First-principles data

crystal; space group; system; functional; remark; result
AgCuHgSnTe4; I-4; (213) surface; DFT-r2SCAN; -; surface energy per unit area 0.33 J m-2
Dy₃GaTe₂; C2/m, No. 12; -; DFT-r2SCAN; 4f moments left out; magnetic moment per atom 0.00 μB per atom
Y₅Si₃C; P6₃/mcm, No. 193; -; r2SCAN, for the best-conducting or the mean polarisation; above a zero of ε1 at 0.74 eV that is too damped to count; lowest plasmon resonance energy (max-conductivity or avg. polarization) 14.55 eV
Cs2Ti4O9; C2/m; -; r2SCAN+rVV10; -; magnetic moment per atom 0.00 μB per atom
Ag₂HgSnTe₄; I-4, No. 82; -; HSEsol; -; calculated band gap Eg 0.49 eV
CuS₂; Pnnm, No. 58; -; r2SCAN with the coupling to phonons; -; Sommerfeld constant from r2SCAN with any spin-orbit coupling correction included 4.25 mJ/(mol K²)
MgHg₂Te₃; Cc, No. 9; -; ensemble Monte Carlo (on r2SCAN's valleys corrected by HSE06); -; "average electron transit velocity for the first 50 nm traveled in a 100 kV/cm field 4.47 10⁷ cm/s; electron drift velocity under an applied field of 100 kV/cm 0.46 10⁷ cm/s"
Nb₃Re₂C; P4₁32, No. 213; (210) surface plane; DFT-r2SCAN; -; surface energy per unit area 2.77 J m-2